Formula	Space group	Theory	Remark	Energy of formation [eV/atom]
ScY	P-6m2	DFT-PBE	doubtful: it includes the strain energy of another functional's geometry	0.06